Task: estimate the GW (G₀W₀@HSE06) result for K<sub>2</sub>RbBr<sub>3</sub> in #164.
Answer: calculated smallest direct gap 7.420 eV

Task: estimate the HSE06 result for InBiBa<sub>2</sub>S<sub>5</sub> in #36.
Answer: calculated smallest direct gap 2.828 eV

Q: What does r2SCANh give for Zn<sub>2</sub>CdMgTe<sub>4</sub> in #38?
A: The calculated smallest direct gap is 2.218 eV.

Task: estimate the HSE06 result for Zn<sub>2</sub>Be<sub>2</sub>MgSe<sub>5</sub> in #160 (in the MgBe<sub>2</sub>Zn<sub>2</sub>S<sub>5</sub> lattice).
Answer: calculated smallest direct gap 3.821 eV